SrB2O3F2 [P21/c] by G0W0@r2SCAN, before the exciton -> calculated Eg (G0W0, no excitonic correction) 10.90 eV
Sr3Ga4O9 [P-1] by G0W0@r2SCAN, before the exciton -> calculated Eg (G0W0, no excitonic correction) 5.52 eV
Ca3Cs3H2Br7 [P4/mmm] by G0W0@r2SCAN, before the exciton -> calculated Eg (G0W0, no excitonic correction) 6.56 eV
BeSO4 [P-43n] by G0W0@r2SCAN, before the exciton -> calculated Eg (G0W0, no excitonic correction) 10.71 eV
alpha-TiNBr [Pmmn] by G0W0@r2SCAN, before the exciton -> calculated Eg (G0W0, no excitonic correction) 1.51 eV
TiNa2O3 [C2/c] by G0W0@r2SCAN, before the exciton -> calculated Eg (G0W0, no excitonic correction) 6.42 eV
SrBr2O6 [Cc] by G0W0@r2SCAN, before the exciton -> calculated Eg (G0W0, no excitonic correction) 7.57 eV
SnCaGeO5 [C2/c] by G0W0@r2SCAN, before the exciton -> calculated Eg (G0W0, no excitonic correction) 5.34 eV
AgCaBr3 [P-3m1] by G0W0@r2SCAN, before the exciton -> calculated Eg (G0W0, no excitonic correction) 3.72 eV
Ba3CaP2Cl2 [Cm] by G0W0@r2SCAN, before the exciton -> calculated Eg (G0W0, no excitonic correction) 2.37 eV
LiBO2 [P41212] by G0W0@r2SCAN, before the exciton -> calculated Eg (G0W0, no excitonic correction) 11.19 eV
Na3Sc2(BO3)3 [R-3c] by G0W0@r2SCAN, before the exciton -> calculated Eg (G0W0, no excitonic correction) 6.44 eV